First-principles data

DFT-LDA gives P substituting for As in Ca2ZnNAs (P4/mmm) (25% P) a DOS near EF (about ±0.4 eV) of 0.111 states/eV per atom.
DFT (PBEsol) predicts that a neutral Al-on-Sc antisite (site 2 of 2) in YSc4AlN6 (P2/m) (24-atom cell, from the pure elements) has a defect formation enthalpy ΔHf of 2.28 eV.
DFT-LDA gives tetragonal AgAl4Ni3 (P4/mmm, No. 123) a DOS near EF (about ±0.4 eV) of 0.349 states/eV per atom.
DFT-LDA predicts that As substituting for P in PdP3 (Im-3) (1 in 24) has a DOS near EF (about ±0.4 eV) of 0.395 states/eV per atom.
HSE06+D3(BJ) gives a 2D form of monoclinic NpSe3 (P21/m, No. 11) (2-layer-thick film) (remark: doubtful) a calculated VBM–CBM gap of 0.90 eV.
HSE06 hybrid DFT predicts that Pb at the Sn position (6-fold site) in rhombohedral Ir2PdSn4 (R-3m, No. 166) (sublattice concentration 1/16) has a DOS near EF (about ±0.4 eV) of 0.344 states/eV per atom.
DFT (PBEsol) predicts that the (010) face of monoclinic InPRb (C2/m, No. 12) (6.2-Å-thick slab) has an ionisation energy of 2.89 eV.
DFT (PBEsol) gives hexagonal La6RhTe2 (P-62m, No. 189) a DOS near EF (about ±0.4 eV) of 0.974 states/eV per atom.
HISS gives triclinic BiP2Te3Y6 (P-1, No. 2) a DOS near EF (about ±0.4 eV) of 0.274 states/eV per atom.
r2SCAN+SOC predicts that MoPt2Ag (P4/mmm) has a heat of formation of -0.23 eV per atom.
r2SCAN+SOC gives Zn at the Hg position (site 1 of 3) in tetragonal Cd2Hg5Te7 (I-4m2, No. 119) (sublattice concentration 1/10) (remark: doubtful: it includes the strain energy of another functional's geometry) an energy of substitution of -0.59 eV.
DFT (PBEsol) gives Hg at the Al position (next to 2 Ni and 6 Ru) in rhombohedral Al7NiRu6 (R-3, No. 148) (sublattice concentration 1/14) a DOS near EF (about ±0.4 eV) of 0.689 states/eV per atom.
rev-vdW-DF2 gives the (100) face of monoclinic NiP3W2 (C2/m, No. 12) (6.1-Å-thick slab) a work function φ of 4.79 eV.
PET-MAD-S 1.6 (machine-learned potential) predicts that cubic ordered Al0.75Ga0.25Sb (P-43m, No. 215) has a bulk modulus K of 50 GPa.
MACE-MPA-0 (machine-learned potential) gives a neutral vacancy on the Sn sublattice in orthorhombic ordered Sn0.25Ge0.75 (Pmm2, No. 25) (supercell of 32 atoms, under tin-rich conditions) a defect formation enthalpy ΔHf of 1.57 eV.
DFT (PBEsol) predicts that the (110) face of cubic AuMgPtSc (F-43m, No. 216) (6.9-Å-thick slab) has a DOS near EF (about ±0.2 eV) of 0.629 states/eV per atom.
HSE06 hybrid DFT gives orthorhombic ordered Sc3Te0.5Se0.5 (Amm2, No. 38) a calculated VBM–CBM gap of 0.00 eV.
SCAN gives monoclinic AlLuO8Ta2 (P2, No. 3) (remark: doubtful: it includes the strain energy of another functional's geometry) a mixing energy relative to LuTaO4 and AlTaO4 in the P2/c structure of 57.88 meV/atom.
sX-LDA predicts that the (110) face of tetragonal GeIn2S (I-42d, No. 122) (6.3-Å-thick slab) has an ionisation energy of 4.95 eV.
r2SCAN meta-GGA predicts that Au at the Pd position (next to 7 Al, 1 Hf and 6 Pd) in trigonal Al2HfPd3 (P-3m1, No. 164) (sublattice concentration 1/18) has a DOS near EF (about ±0.4 eV) of 0.430 states/eV per atom.
r2SCAN meta-GGA predicts that In at the Pb position (site 1 of 6) in trigonal Pb6SSe2Te3 (P3m1, No. 156) (sublattice concentration 1/18) has an energy of substitution of 0.70 eV.
PET-OMat-S+D3(BJ) (machine-learned potential) predicts that monoclinic SbScSe3 (P21/m, No. 11) has a heat of formation of -0.98 eV per atom.
HSE06 hybrid DFT predicts that rhombohedral ordered Mg0.4Cd0.6Se0.6Te0.4 (R3m, No. 160) has a cell length a of 4.423 Å, a c-axis length of 54.01 Å, a density of 4.779 g/cm3, an average distance from each atom to its closest neighbor of 2.662 Å and a minimum interatomic distance of 2.574 Å.
HSE06 hybrid DFT gives the (10-10) face of rhombohedral LuNaO2 (R-3m, No. 166) (3.8-Å-thick slab) a calculated VBM–CBM gap of 1.65 eV.